Computed values

BaLaAlO₄ in I4mm by PBEsol => electron effective mass m* 0.60 mₑ